According to rVV10, VFeP2S6 in #5 (remark: without LO-TO splitting) has a top zone-centre optical mode of 541 cm-1.
According to DFT (PBEsol), NiFe in #166 has a density of states N(E) averaged over approximately E_F ± 0.2 eV of 0.915 states/eV per atom, a mean Fermi velocity ⟨v_F⟩ of 3.450 10⁵ m/s, a spin polarization near E_F of -43.60 % and a highest spin magnetic moment among all atomic sites of 2.382 Bohr magnetons. Experimentally, Fe0.5Ni0.5 (alloy, Fm-3m) has an ordered moment of 2.54 μB (single crystal, for Fe, 300 K, disordered, neutron scattering).
According to HSE06@PBE, PbMgSSe in #156 has a calculated energy band gap of 1.2 eV.
According to DFT (PBEsol), YSc2N3 in #164 ((0001) biaxial strain, ε = +1%) has an ε_⊥ (normal to the (0001) plane) of -0.478 %.